Simulation summary

Within PBEsol on r2SCAN geometries, the Al interstitial defect in hydrogenated amorphous silicon nitride with excess Si (SiN:H, 13 at.% H) (charge +3, Fermi level at the gap centre, ⟨lowest-energy site⟩ averaged over the simulation cells) (remark: not checked against measurements; the glass is a bond-switching model) is found to have a solution energy (against bulk Al) of 3.28 eV and a solution energy (against a free Al atom) of -0.53 eV.
Within optB86b-vdW on r2SCAN geometries, a silicon interstitial (Si_{i}) in WC (P-6m2) (remark: not checked against measurements) is found to have a solution energy (against bulk Si) of 5.67 eV.
Boron trapped by the aluminum vacancy in TiAl (P4/mmm) (B coordinated by 8 Ti and 4 Al, vacancy formation energy included, B from B2H6 releasing H2, removed Al referenced to elemental Al) was studied in PBEsol on rescaled r2SCAN geometries (remark: not checked against measurements; run without spin, though r2SCAN would give the crystal moments), where its solution energy (without zero-point energy) equals 1.67 eV and its solution energy (with zero-point energy from r2SCAN) equals 1.27 eV.
an extra Ga atom in hydrogenated amorphous silicon carbonitride (SiCN:H) with 21% H (charge +2, Fermi level at mid-gap, mean over cells' lowest sites) was studied in PBEsol on r2SCAN geometries (remark: not checked against measurements; the glass is a bond-switching model; the guest binds to a flaw of the glass in some cells; the glass settled further in some cells), where its solution energy (against bulk Ga) equals 1.48 eV and its solution energy (against a free Ga atom) equals -1.59 eV.